- Ga6AlN7 [R3m], Ge substituting for Ga (site 5 of 6), 16.7% Ge: HSE06 hybrid DFT calculated energy gap between occupied and unoccupied states 0.000 eV
- Cd₃HgSe₃Te [P3m1, no. 156]: rev-vdW-DF2 calculated energy gap between occupied and unoccupied states 0.000 eV
- Sb₄Sn₃ [P-43m, no. 215], neutral Sn vacancy (V(Sn)), periodic cell with 28 atoms: HSE06 hybrid DFT (remark: doubtful: the moment doesn't fit the electron count, so bands are partly filled on this k-mesh) calculated energy gap between occupied and unoccupied states 0.000 eV, total magnetization of the cell 0.750 μB, highest spin moment of any atom 0.064 μB
- Si₆Sn [R3m, no. 160]: optB86b-vdW calculated energy gap between occupied and unoccupied states 0.016 eV
- BaNi₂O₇Sn₂ [I4/mmm, no. 139], N dopant on an O site (N(O)) (6-fold site), 1 of 14 replaced: r2SCAN meta-GGA (remark: not the ground state) calculated energy gap between occupied and unoccupied states 0.000 eV
- Au₃P₇Sn [P2₁/m, no. 11], Sb dopant on a P site (Sb(P)) (site 3 of 4), 1 of 28 replaced: DFT (PBEsol) calculated energy gap between occupied and unoccupied states 0.000 eV
- CdHg3Se4 [I-42m], Ga substituting for Cd, 1 in 4: HSE06 hybrid DFT calculated energy gap between occupied and unoccupied states 0.000 eV
- Co₂MgO₈V₂ [C2/m, no. 12], Sn dopant on a vanadium site (Sn(V)), 1 of 4 replaced: PBEsol0 calculated energy gap between occupied and unoccupied states 2.106 eV, total magnetization of the cell 13 μB, highest spin moment of any atom 2.934 μB
- InSb₅Te₉ [P3m1, no. 156], Si dopant on a Sb site (Si(Sb)) (site 4 of 5), dopant: Si, 20%: HSE06 hybrid DFT calculated energy gap between occupied and unoccupied states 0.000 eV
- AsAuCa [P31m, no. 157], neutral Au vacancy (V(Au)), periodic cell with 27 atoms: HSE06 hybrid DFT calculated energy gap between occupied and unoccupied states 0.000 eV
- GeHfO₈Ti₂ [Cm, no. 8], In dopant on a Ti site (In(Ti)) (5-fold site), 1 of 6 replaced: r2SCAN meta-GGA calculated energy gap between occupied and unoccupied states 1.365 eV
- B₂F₈Sr [C2/m, no. 12], Si dopant on a B site (Si(B)), 1 of 8 replaced: DD-r2SCANH calculated energy gap between occupied and unoccupied states 6.696 eV, total magnetization of the cell 1 μB, highest spin moment of any atom 0.306 μB